Calculated properties

wurtzite AlN in P63mc, Y on Al's site next to interstitial H, charge -1; r2SCAN (remark: such values missed their lab check); N 1s binding energy shift relative to defect-free bulk in the initial-state approximation (single atom 4.1 Å from the defect centre) -0.64 eV
wurtzite GaN in P63mc, interstitial Rh, charge +3; r2SCAN (remark: such values missed their lab check); mean N 1s BE shift vs. defect-free bulk in the initial-state approximation (3 atoms 2.2 Å from the defect centre, lower-valued of 2 groups at this distance) 1.95 eV; initial-state ΔEB(N 1s) w.r.t. perfect crystal (avg. of 3 atoms at r = 2.2 Å from defect center, higher-valued of 2 site types at this r) 2.07 eV
hexagonal BN, C(N)-B(N) complex, at the measured lattice, charge +3; r2SCAN (remark: such values missed their lab check); N 1s binding energy shift relative to defect-free bulk in the initial-state approximation (single atom 1.8 Å from the defect centre) 4.57 eV; N 1s binding energy shift relative to defect-free bulk in the initial-state approximation (single atom 2.2 Å from the defect centre) 4.63 eV; N 1s binding energy shift relative to defect-free bulk in the initial-state approximation (single atom 2.5 Å from the defect centre) 2.48 eV; N 1s binding energy shift relative to defect-free bulk in the initial-state approximation (single atom 2.9 Å from the defect centre) 4.58 eV; N 1s binding energy shift from the defect-free crystal in the initial-state approximation, for one atom 3.1 Å from the defect centre (lower value of 2 site types at this distance) 2.42 eV; initial-state N 1s core-level binding energy shift relative to the pristine crystal for an atom 3.1 Å from the defect center (higher value of 2 inequivalent site types at that distance) 2.80 eV